Calculated properties

Formula, Symmetry, System, Functional, "Near-Fermi-level density of states (DOS, window half-width ≈ 0.4 eV) [states/eV per atom]"
AlB3P2Sb2, Cmm2, "Si substituting for B (next to 2 P and 2 Sb), 1 in 12", r2SCAN meta-GGA, 0.108
trigonal Ga2Al2N3As, "P3m1, #156", "neutral Ga on the As site, 32-atom supercell", DFT (PBE), 0.113